Computed values

Compound; Space group; Case; Method; Remark; Result; measured
monoclinic Ga2Sb2PAs3; Cm; cell parameters taken from Ga2Al2PAs3; GGA-PBEsol; -; density of states within about 0.2 eV of the Fermi energy 0.319 states/eV per atom; -
rhombohedral BiFeO3 (bismuth ferrite); R3c; -; RPBE; not the ground state; "density of states within about 0.2 eV of the Fermi energy 0.554 states/eV per atom; spin polarization around the Fermi energy -55.31 %; largest local spin magnetic moment μ_spin 3.299 μ_B"; ordered moment = 3.75 μB (R3c, for Fe)
hexagonal WNbSe2Te2; P-6m2; -; rev-vdW-DF2; -; density of states within about 0.2 eV of the Fermi energy 0.587 states/eV per atom; -
PbSnGeTe4; -; 2D sheet; WC; doubtful: the average over energy may be far from the value at the Fermi level itself, and can even change the other way; density of states within about 0.2 eV of the Fermi energy 0.516 states/eV per atom; -
tetragonal PbCdH4; P4/mmm; -; TPSS; -; density of states within about 0.2 eV of the Fermi energy 0.083 states/eV per atom; -
rhombohedral RuNi; R-3m; -; GGA-PBEsol; -; "density of states within about 0.2 eV of the Fermi energy 1.337 states/eV per atom; ⟨vF⟩ 3.662 10⁵ m/s"; -
monoclinic NiSbTe4; P2/m; +1.6% biaxial strain parallel to (010), zero out-of-plane strain; SCAN; -; density of states within about 0.2 eV of the Fermi energy 0.569 states/eV per atom; -
orthorhombic Ru3Ir; Pmm2; -; r²SCAN; -; "density of states within about 0.2 eV of the Fermi energy 0.786 states/eV per atom; ⟨vF⟩ 5.995 10⁵ m/s"; -
cubic Se (selenium); Pm-3m; -; r2SCAN+rVV10; doubtful; "density of states within about 0.2 eV of the Fermi energy 0.463 states/eV per atom; ⟨vF⟩ 16.77 10⁵ m/s"; -
monoclinic Ir2CoNiSi4; Pm; applied [001]–[010] shear of +1.8%; r²SCAN; doubtful; density of states within about 0.2 eV of the Fermi energy 0.223 states/eV per atom; -
tetragonal Ba2FeNbO6 (barium iron niobate); P4/mmm; +0.8% (110) biaxial strain; GGA-PBEsol; -; "density of states within about 0.2 eV of the Fermi energy 0.253 states/eV per atom; spin polarization around the Fermi energy -45.05 %; largest local spin magnetic moment μ_spin 3.361 μ_B; E_strained − E_unstrained 1.177 meV per atom; average in-plane stress (σxx + σyy)/2 (tensile > 0) 2.030 GPa"; -
rhombohedral WHfS4; R3m; cell parameters taken from WMoS4; vdW-DF; -; density of states within about 0.2 eV of the Fermi energy 0.126 states/eV per atom; -
orthorhombic CoCuInSb; Pmn2_1; +1.2% (001) biaxial strain; GGA-PBE; -; "density of states within about 0.2 eV of the Fermi energy 0.641 states/eV per atom; E_strained − E_unstrained 2.455 meV per atom; average in-plane stress (σxx + σyy)/2 (tensile > 0) 1.771 GPa"; -
tetragonal YAlGe; I4_1md; -; MS2; doubtful; density of states within about 0.2 eV of the Fermi energy 0.119 states/eV per atom; -
orthorhombic ordered Ta0.5Nb0.5P; Pmm2; -1% (010) biaxial strain; GGA-PBEsol; -; "density of states within about 0.2 eV of the Fermi energy 0.108 states/eV per atom; E_strained − E_unstrained 3.410 meV per atom; average in-plane stress (σxx + σyy)/2 (tensile > 0) -3.393 GPa"; -
monoclinic W2MoCrN4; Cm; -; GGA-PBEsol; doubtful; density of states within about 0.2 eV of the Fermi energy 0.520 states/eV per atom; -